DFT results

one-shot HSE06 on r²SCAN+rVV10 orbitals and geometries predicts that an unsupported 3-cation-layer Hf0.5Zr0.5O2 (111) slab cleaved from the centrosymmetric orthorhombic Pbcn phase (4.9 x 5.7 x 5.2 Å reference cell for hkl, interleaved Hf and Zr planes, uncovered surfaces) (remark: this method missed its lab check; it may have no barrier to the lower form; only metastable; the k-mesh can miss a band edge) has an IE from the bulk valence band edge (higher-E_vac face) of 8.52 eV and a bulk-referenced ionization potential on the side with the lower vacuum level of 8.42 eV.

r²SCAN+rVV10 predicts that an isolated slab with 6 metal-atom layers built from bulk P21/c HfO2 in the (100) orientation (clean slab with optimized in-plane lattice vectors, areas as cleaved) (remark: not checked against measurements; the k-mesh can miss a band edge) has an ionization energy averaged over both surfaces of 7.58 eV, an electron affinity χ (two-surface average) of 3.38 eV and a theoretical band gap (counting any surface states) of 4.19 eV.

r²SCAN+rVV10 gives a free-standing (011) film of 8 cation layers cut from polar orthorhombic (Pca21) ZrO2 (polar axis c, with 2 H2O taken up on each face per 38 Å² cell) (remark: the same calculation in HSE06 missed its lab check; it may have no barrier to the lower form; sensitive to the arrangement of H; only metastable; the k-mesh can miss a band edge) an ionisation energy from the bulk band edge (polarisation's positive face) of 4.87 eV and an ionization energy from the bulk VBM at the negative polar surface of 6.92 eV.